[DFT-LDA] InCu2Ga3O6 [No. 12] (remark: doubtful: the cell and its end members may not have kept one structure): ΔE_mix vs. R-3m CuGaO2 and R-3m InGaO2 = 85.78 meV/atom